Relaxed structures from a DFT study of interstitial O at the As core of the 90° Shockley partial in GaAs (F-43m)

They can include metastable forms and reference structures, such as a clean host or a free molecule. Learned potentials proposed many of the starting structures, and made any amorphous part.

The defect in the dipole's cell (As288Ga288O, charge -1, net moment 1 μB), relaxed in r2SCAN:
577
Lattice="19.6274 -19.6999 0.0151 21.968 19.6999 -0.0305 0 0 16.0337" pbc="T T T"
Ga 22.717 -15.996 0.009
As 22.62 -13.54 0.007
Ga 17.996 -12.714 0.01
As 17.967 -10.251 0.007
As 10.976 -10.232 0.008
As 24.877 -10.237 0.002
Ga 20.285 -9.436 0.006
As 20.322 -6.977 0.007
As 27.202 -6.991 0.005
Ga 22.639 -6.154 0.005
Ga 29.506 -6.191 0.027
Ga 8.596 -6.115 0.012
Ga 15.702 -6.139 0
As 36.23 -3.805 -0.006
As 8.506 -3.656 0.015
As 22.76 -3.696 0.003
As 29.555 -3.743 0.031
Ga 3.817 -2.87 0.009
Ga 18.187 -2.869 0.002
Ga 25.081 -2.864 0.003
As 18.524 -0.424 0
Ga 1.119 0.414 0.014
As 35.436 2.842 0.008
As 21.144 2.868 -0.003
As 14.357 3.002 -0.006
Ga 30.56 3.645 0.048
Ga 23.481 3.701 -0.005
Ga 37.753 3.7 -0.007
Ga 16.644 3.754 0
As 30.592 6.13 0.006
As 16.711 6.188 0.008
As 23.587 6.158 -0.003
Ga 19.009 6.989 -0.001
Ga 25.919 6.969 -0.001
As 12.134 9.413 -0.008
As 19.028 9.433 0.004
As 25.951 9.433 -0.004
Ga 14.43 10.217 0.034
Ga 21.326 10.26 -0.008
Ga 28.273 10.266 0.001
As 21.287 12.713 -0.011
As 28.247 12.731 -0.011
Ga 16.693 13.459 -0.008
Ga 23.589 13.538 -0.015
As 23.485 15.993 -0.026
Ga 18.85 16.802 -0.012
As 3.469 -0.417 0.065
Ga 7.904 0.414 0.063
As 14.401 12.653 0.083
Ga 31.861 -2.987 0.239
Ga 13.892 0.62 0.26
As 32.449 -0.606 0.742
Ga 11.636 0.616 1.317
As 34.775 -0.68 1.613
Ga 12.177 -6.051 1.943
As 12.238 -3.566 1.856
Ga 24.317 0.417 1.929
As 10.968 2.935 1.9
Ga 8.701 7.013 1.949
As 16.983 -16.855 2.005
Ga 19.271 -16.001 2.013
As 19.163 -13.543 2.011
As 26.043 -13.506 1.99
Ga 14.478 -12.731 2.012
Ga 21.465 -12.72 2.009
As 21.435 -10.264 2.007
As 28.306 -10.259 1.993
As 14.47 -10.249 2.006
Ga 30.616 -9.503 2.006
Ga 9.815 -9.381 2.022
Ga 16.802 -9.429 2.013
Ga 23.736 -9.436 2.008
As 30.603 -7.08 2.016
As 16.84 -6.961 2.018
As 23.766 -6.985 2.007
As 9.827 -6.889 2.012
Ga 19.176 -6.152 2.012
Ga 26.073 -6.173 2.006
As 5.027 -3.672 2.024
As 19.3 -3.692 2.017
As 26.169 -3.721 2.002
Ga 35.115 -3.078 2.036
Ga 21.638 -2.862 2.003
Ga 28.461 -2.871 2.018
Ga 14.679 -2.813 1.981
As 28.988 -0.471 1.956
As 21.959 -0.414 1.983
Ga 17.494 0.42 2.029
As 4.235 2.871 1.998
As 17.717 2.873 2.005
As 24.643 2.865 1.986
Ga 20.026 3.698 2.004
Ga 27.028 3.658 2
Ga 34.115 3.658 2.002
Ga 6.487 3.756 1.961
Ga 13.213 3.824 1.974
As 27.092 6.134 1.997
As 34.101 6.14 1.971
As 13.271 6.24 2.006
As 20.132 6.152 2.004
Ga 15.577 6.99 2.014
Ga 22.443 6.983 2.002
Ga 29.435 6.959 2.024
As 15.582 9.423 2.031
As 22.476 9.44 2.001
As 29.46 9.445 2.004
Ga 17.876 10.24 2.009
Ga 24.792 10.266 1.999
As 17.839 12.681 2.008
As 24.764 12.727 1.994
Ga 20.123 13.523 1.993
Ga 27.08 13.567 1.998
As 20.018 15.967 1.983
Ga 22.293 16.809 1.974
As 21.983 19.262 1.971
Ga 32.884 -6.276 2.131
Ga 7.345 -2.798 2.061
As 15.196 -0.399 2.062
Ga 4.646 0.425 2.06
Ga 39.269 0.371 2.057
As 31.694 2.883 2.078
As 7.034 -0.344 2.201
As 32.831 -3.846 2.276
Ga 31.485 0.508 2.753
As 11.757 -0.363 3.65
Ga 34.875 0.56 3.739
Ga 27.684 0.366 3.827
Ga 11.18 -2.756 3.915
As 37.985 -0.442 3.93
O 33.005 0.763 3.918
Ga 9.857 3.809 3.93
As 9.846 6.237 3.946
As 20.432 -16.838 4.015
Ga 22.716 -16 4.018
As 15.669 -13.561 4.009
As 22.61 -13.551 4.013
Ga 17.985 -12.728 4.011
Ga 24.899 -12.728 4.008
As 17.967 -10.264 4.011
As 24.856 -10.286 4.01
As 10.98 -10.24 4.021
Ga 27.151 -9.489 4.001
Ga 13.305 -9.382 4.002
Ga 20.284 -9.446 4.011
As 27.142 -7.063 4.011
As 20.323 -6.987 4.011
As 13.324 -6.892 3.982
Ga 29.449 -6.347 4.018
Ga 22.636 -6.158 4.008
Ga 15.68 -6.108 4.02
Ga 8.671 -6.006 4.025
As 29.404 -3.946 4.005
As 36.3 -3.773 4.035
As 22.753 -3.703 4.003
As 15.775 -3.641 4.031
As 8.697 -3.496 4.029
Ga 3.786 -2.883 4.017
Ga 25.07 -2.878 3.995
Ga 18.158 -2.85 4.019
As 3.457 -0.428 4.015
As 25.356 -0.427 3.953
Ga 1.128 0.405 3.994
Ga 20.869 0.418 4.021
As 28.173 2.81 4.017
As 14.289 2.878 3.961
As 21.157 2.869 4.004
As 35.396 2.932 3.962
As 7.574 2.996 3.989
Ga 16.586 3.691 4.005
Ga 23.496 3.695 3.993
Ga 37.759 3.664 3.966
As 16.684 6.143 4.015
As 23.601 6.158 4
Ga 12.138 7.024 4.007
Ga 18.987 6.962 4.008
Ga 25.935 6.979 4.001
Ga 32.938 6.969 3.999
As 12.13 9.448 4.015
As 19.015 9.412 4.009
As 25.973 9.452 4
Ga 14.44 10.209 4.043
Ga 21.314 10.249 4.005
Ga 28.301 10.3 4.007
As 21.276 12.702 4.001
As 28.306 12.786 3.997
Ga 16.698 13.489 4.02
Ga 23.576 13.528 3.996
As 23.461 15.98 3.987
Ga 18.917 16.889 3.981
As 18.514 -0.406 4.072
Ga 14.058 0.41 4.053
Ga 30.586 3.662 4.111
As 30.589 6.14 4.058
As 14.426 12.635 4.087
Ga 31.605 -3.072 4.302
Ga 8.063 0.61 4.275
As 30.893 -0.746 4.904
Ga 10.316 0.608 5.339
As 28.653 -0.689 5.821
As 34.886 -0.512 5.933
Ga 39.248 0.36 5.852
Ga 32.648 0.529 5.874
As 10.943 2.928 5.911
As 16.953 -16.863 6.008
Ga 19.249 -16.014 6.015
As 19.151 -13.554 6.018
As 26.042 -13.504 6.025
Ga 14.507 -12.702 6.01
Ga 21.454 -12.734 6.019
As 21.42 -10.279 6.019
As 28.309 -10.259 6.006
As 14.485 -10.231 6.002
Ga 23.719 -9.459 6.013
Ga 30.611 -9.476 6.035
Ga 9.815 -9.388 6.028
Ga 16.814 -9.424 6.013
As 30.606 -7.051 6.043
As 16.852 -6.963 6.01
As 23.734 -7.014 6.017
As 9.826 -6.897 6.027
Ga 19.185 -6.153 6.014
Ga 26.036 -6.232 6.018
Ga 12.173 -6.054 6.007
As 26.072 -3.798 6.021
As 5.003 -3.7 6.014
As 19.311 -3.697 6.01
As 12.227 -3.564 6.005
Ga 28.367 -3.097 6.016
Ga 35.094 -2.961 5.996
Ga 21.65 -2.867 6.011
Ga 7.31 -2.82 6.013
As 21.988 -0.422 6.013
Ga 4.478 0.422 6.046
Ga 24.319 0.427 5.985
As 4.23 2.879 6.009
As 17.698 2.867 6.013
As 24.628 2.874 6.005
Ga 13.234 3.723 5.973
Ga 20.02 3.686 6.005
Ga 26.995 3.676 5.989
Ga 34.21 3.723 6.003
Ga 6.494 3.759 6.019
As 20.127 6.145 6.011
As 27.084 6.146 6.011
As 13.258 6.168 5.995
As 34.148 6.184 6.008
Ga 8.706 7.006 5.968
Ga 15.557 6.967 6.02
Ga 22.442 6.971 6.004
Ga 29.424 6.977 6.048
As 15.575 9.406 6.042
As 22.473 9.43 6.007
As 29.455 9.456 6.022
Ga 17.873 10.223 6.015
Ga 24.789 10.252 6.004
As 17.844 12.663 6.014
As 24.755 12.712 5.999
Ga 20.122 13.528 6.006
Ga 27.068 13.544 5.996
As 20.017 15.975 5.992
Ga 22.294 16.819 5.995
As 21.996 19.274 5.972
Ga 32.902 -6.272 6.103
Ga 14.638 -2.784 6.058
As 6.767 -0.405 6.095
Ga 17.328 0.423 6.072
As 31.882 2.87 6.119
As 32.87 -3.846 6.202
As 14.931 -0.334 6.197
As 10.194 -0.39 7.654
Ga 10.82 -2.782 7.915
Ga 27.861 0.393 7.942
Ga 35.954 0.39 7.897
Ga 9.871 3.777 7.93
As 20.428 -16.83 8.021
Ga 22.715 -15.997 8.025
As 15.674 -13.541 8.019
As 22.62 -13.54 8.022
Ga 17.991 -12.718 8.023
Ga 24.901 -12.678 8.017
As 17.963 -10.255 8.023
As 10.975 -10.247 8.036
As 24.879 -10.237 8.018
Ga 13.311 -9.419 8.012
Ga 20.281 -9.439 8.023
Ga 27.184 -9.432 8.01
As 20.316 -6.98 8.025
As 27.209 -6.987 8.02
As 13.352 -6.943 7.99
Ga 22.633 -6.159 8.024
Ga 29.518 -6.183 8.042
Ga 8.596 -6.117 8.032
Ga 15.7 -6.142 8.017
As 36.229 -3.797 8.007
As 8.506 -3.658 8.033
As 15.826 -3.684 8.014
As 22.747 -3.699 8.026
As 29.593 -3.73 8.035
Ga 3.815 -2.87 8.031
Ga 18.187 -2.87 8.02
Ga 25.067 -2.875 8.024
As 18.53 -0.426 8.018
As 25.472 -0.431 7.958
As 38.26 -0.432 7.951
Ga 1.118 0.412 8.029
Ga 20.858 0.418 8
As 28.181 2.836 7.985
As 35.425 2.827 7.992
As 7.627 2.886 8
As 21.146 2.866 8.012
As 14.358 3.002 8.011
Ga 23.483 3.698 8.008
Ga 37.74 3.693 7.985
Ga 16.644 3.754 8.016
As 30.599 6.092 8.041
As 9.841 6.208 7.966
As 16.711 6.188 8.025
As 23.588 6.155 8.013
Ga 12.139 6.986 7.997
Ga 19.009 6.99 8.016
Ga 25.921 6.965 8.015
Ga 32.93 6.961 8.014
As 12.135 9.413 8.009
As 19.027 9.435 8.022
As 25.951 9.43 8.013
Ga 14.432 10.213 8.048
Ga 21.325 10.261 8.013
Ga 28.274 10.262 8.026
As 21.286 12.713 8.01
As 28.247 12.728 8.01
Ga 16.693 13.469 8.011
Ga 23.587 13.538 8.006
As 23.483 15.993 7.998
Ga 18.85 16.804 7.992
As 3.468 -0.417 8.089
Ga 7.904 0.413 8.079
Ga 30.593 3.59 8.101
As 14.406 12.647 8.094
Ga 31.898 -2.889 8.246
Ga 13.893 0.62 8.277
As 32.494 -0.502 8.669
Ga 11.636 0.616 9.329
As 34.733 -0.618 9.763
As 12.238 -3.569 9.873
As 10.969 2.935 9.916
As 16.975 -16.823 10.017
Ga 19.276 -15.992 10.025
As 19.165 -13.537 10.025
As 26.044 -13.504 10.006
Ga 14.465 -12.754 10.024
Ga 21.468 -12.717 10.024
As 14.463 -10.267 10.022
As 21.437 -10.262 10.024
As 28.308 -10.256 10.01
Ga 30.618 -9.499 10.023
Ga 9.814 -9.389 10.043
Ga 16.795 -9.439 10.029
Ga 23.738 -9.434 10.025
As 30.611 -7.076 10.032
As 16.835 -6.968 10.036
As 23.769 -6.984 10.025
As 9.827 -6.895 10.031
Ga 19.172 -6.157 10.031
Ga 26.076 -6.176 10.021
Ga 12.176 -6.055 9.96
As 5.028 -3.671 10.042
As 19.296 -3.696 10.038
As 26.169 -3.723 10.021
Ga 35.105 -3.032 10.031
Ga 21.634 -2.864 10.027
Ga 28.477 -2.934 10.029
Ga 14.678 -2.814 9.998
As 28.808 -0.484 9.987
As 21.956 -0.415 10.009
Ga 17.495 0.419 10.045
Ga 24.311 0.417 9.962
Ga 39.283 0.421 9.979
As 4.237 2.873 10.014
As 17.717 2.873 10.021
As 24.637 2.864 10.006
Ga 34.14 3.558 10.007
Ga 20.026 3.696 10.019
Ga 27.018 3.657 10.013
Ga 6.488 3.758 9.978
Ga 13.214 3.825 9.99
As 27.091 6.131 10.015
As 34.097 6.069 10.002
As 13.271 6.241 10.022
As 20.132 6.15 10.02
Ga 29.44 6.937 10.048
Ga 8.702 7.016 9.966
Ga 15.577 6.99 10.031
Ga 22.442 6.981 10.018
As 15.582 9.423 10.048
As 22.476 9.439 10.018
As 29.462 9.43 10.026
Ga 17.875 10.242 10.028
Ga 24.791 10.264 10.016
As 17.835 12.686 10.028
As 24.765 12.726 10.012
Ga 20.12 13.525 10.014
Ga 27.079 13.568 10.015
As 20.006 15.976 10
Ga 22.286 16.812 9.996
As 21.979 19.27 9.998
Ga 32.893 -6.274 10.135
Ga 7.346 -2.797 10.078
As 15.197 -0.401 10.079
Ga 4.65 0.428 10.077
As 7.036 -0.343 10.218
As 31.705 2.744 10.151
As 32.845 -3.848 10.254
Ga 31.1 0.316 10.464
As 11.755 -0.362 11.664
Ga 11.18 -2.756 11.931
As 38.093 -0.427 11.934
Ga 27.662 0.391 11.936
Ga 35.695 0.403 11.866
Ga 9.859 3.809 11.946
As 20.436 -16.826 12.03
Ga 22.723 -15.993 12.033
As 15.672 -13.548 12.026
As 22.616 -13.543 12.029
Ga 17.993 -12.723 12.028
Ga 24.905 -12.719 12.025
As 10.979 -10.262 12.037
As 17.968 -10.262 12.028
As 24.865 -10.275 12.026
Ga 27.161 -9.474 12.019
Ga 13.301 -9.393 12.018
Ga 20.286 -9.443 12.028
As 20.326 -6.985 12.028
As 27.161 -7.044 12.027
As 13.321 -6.901 11.999
Ga 29.472 -6.326 12.035
Ga 22.641 -6.156 12.027
Ga 15.677 -6.113 12.037
Ga 8.671 -6.004 12.039
As 29.461 -3.915 12.026
As 22.76 -3.701 12.024
As 15.772 -3.645 12.048
As 8.698 -3.495 12.044
Ga 3.786 -2.88 12.033
Ga 18.154 -2.852 12.037
Ga 25.08 -2.879 12.022
As 3.458 -0.424 12.031
As 25.35 -0.426 11.995
Ga 1.136 0.421 12.008
Ga 20.862 0.418 12.043
As 28.152 2.821 12.042
As 14.289 2.878 11.977
As 21.153 2.868 12.021
As 35.413 2.852 11.997
As 7.576 2.997 12.005
Ga 16.587 3.691 12.021
Ga 23.49 3.696 12.012
Ga 37.748 3.69 11.987
As 16.684 6.143 12.032
As 9.847 6.237 11.963
As 23.598 6.158 12.017
Ga 32.938 6.94 12.014
Ga 12.139 7.024 12.024
Ga 18.987 6.961 12.023
Ga 25.931 6.978 12.017
As 12.131 9.448 12.031
As 19.015 9.41 12.025
As 25.972 9.451 12.015
Ga 21.313 10.248 12.022
Ga 28.3 10.302 12.018
As 21.275 12.703 12.018
As 28.307 12.787 12.01
Ga 16.69 13.485 12.04
Ga 23.576 13.528 12.012
As 23.46 15.983 12.003
Ga 18.853 16.82 11.999
As 36.238 -3.768 12.055
As 18.509 -0.408 12.091
Ga 14.057 0.41 12.068
Ga 30.58 3.6 12.136
As 30.595 6.095 12.08
Ga 14.44 10.208 12.06
As 14.42 12.634 12.101
Ga 31.673 -3.035 12.272
Ga 8.066 0.612 12.29
As 31.144 -0.639 12.811
Ga 10.319 0.609 13.357
As 28.847 -0.619 13.813
As 34.784 -0.47 13.92
Ga 39.267 0.413 13.947
As 10.945 2.929 13.928
As 16.957 -16.829 14.03
Ga 19.265 -16.001 14.034
As 19.158 -13.543 14.036
As 26.043 -13.502 14.042
Ga 14.505 -12.708 14.033
Ga 21.463 -12.724 14.036
As 21.429 -10.268 14.035
As 28.31 -10.257 14.023
As 14.483 -10.236 14.02
Ga 9.814 -9.386 14.035
Ga 16.813 -9.427 14.031
Ga 23.731 -9.444 14.029
As 16.852 -6.965 14.026
As 23.755 -6.995 14.033
As 9.826 -6.895 14.039
Ga 19.185 -6.154 14.031
Ga 26.061 -6.201 14.033
Ga 12.173 -6.054 14.022
As 26.128 -3.757 14.037
As 5.005 -3.699 14.027
As 19.312 -3.698 14.027
As 12.226 -3.564 14.02
Ga 28.432 -3.024 14.016
Ga 21.65 -2.867 14.029
Ga 35.079 -2.937 14.043
Ga 7.312 -2.82 14.028
As 21.981 -0.421 14.035
Ga 24.31 0.428 14.021
As 4.233 2.882 14.025
As 17.696 2.867 14.03
As 24.618 2.875 14.024
Ga 13.236 3.724 13.99
Ga 20.018 3.687 14.023
Ga 26.98 3.682 14.02
Ga 34.237 3.684 14.045
Ga 6.496 3.761 14.035
As 20.126 6.144 14.027
As 13.259 6.169 14.012
As 27.079 6.151 14.027
As 34.151 6.153 14.018
Ga 8.708 7.008 13.984
Ga 15.558 6.968 14.038
Ga 22.441 6.971 14.021
Ga 29.418 6.984 14.048
As 22.474 9.429 14.022
As 29.453 9.46 14.028
Ga 17.873 10.219 14.03
Ga 24.789 10.252 14.019
As 17.844 12.661 14.028
As 24.757 12.712 14.013
Ga 20.121 13.529 14.02
Ga 27.069 13.545 14.009
As 20.007 15.985 14.009
Ga 22.29 16.82 14.007
As 21.995 19.281 13.977
Ga 30.612 -9.475 14.052
As 30.606 -7.049 14.063
Ga 32.902 -6.275 14.121
Ga 14.636 -2.785 14.074
As 6.772 -0.405 14.111
Ga 4.483 0.426 14.061
Ga 17.323 0.424 14.088
As 15.574 9.408 14.061
As 32.863 -3.845 14.212
As 14.927 -0.334 14.213
As 31.906 2.826 14.158
Ga 32.55 0.436 14.496
As 10.195 -0.39 15.672
Ga 35.978 0.414 15.843
Ga 10.821 -2.782 15.931
Ga 9.872 3.777 15.947
As 20.431 -16.829 16.04
As 15.679 -13.535 16.041
Ga 24.901 -12.679 16.034
Ga 13.313 -9.413 16.027
Ga 27.182 -9.435 16.027
As 13.353 -6.938 16.005
As 15.826 -3.682 16.03
As 25.505 -0.427 15.963
As 38.266 -0.43 15.993
Ga 20.849 0.42 16.017
Ga 27.924 0.373 16.001
As 28.176 2.835 15.996
As 7.627 2.886 16.017
As 9.841 6.208 15.982
Ga 12.14 6.985 16.014
Ga 32.93 6.982 16.011
